First-principles data

formula, system, functional, remark, optical permittivity perpendicular to c, optical permittivity along c
wurtzite Al0.75Sc0.25N with Zn on 8.33% of the cation sites and Si on 8.33% of the cation sites, "stress-free, one quasi-random Al28Sc12Si4Zn4N48 cell", LDA, the same calculation in r2SCAN+rVV10 missed its lab check, 5.34, 5.62